| Compound | Case | Theory | Remark | log10 of the Ru(0001)/AlN uptake rate ratio at 150 °C | log10 of the Ru(0001)/AlN uptake rate ratio at 250 °C | log10 of the Ru(0001)/AlN uptake rate ratio at 350 °C |
|---|---|---|---|---|---|---|
| adsorbate-free Ru(0001) compared to AlN(0001) with its top-layer Al atoms fully covered by NH2 and NH3 in a 3:1 ratio | initial uptake of tricarbonyl(trimethylenemethane)ruthenium after the inhibitor 3-hexyne (100 Pa; a layer with a one-molecule gap in each cell wherever it stays), under 10 Pa of precursor | transition-state theory on r2SCAN+rVV10 (no better than guessing on published processes) | this method missed its lab check on sticking probabilities; first steps on ideal surfaces, not a film's selectivity; this approach missed its lab check on selectivity; uptake on AlN may be too low; uptake on Ru(0001) is rough | 7.4 | 5.8 | 4.7 |